Simulation summary

Ge2O12SSe3 (#148) | r2SCAN+rVV10 | density ρ: 4.42 g/cm^3 | energy relative to the most stable decomposition products: 34 meV per atom | cohesive energy: 4.19 eV atom⁻¹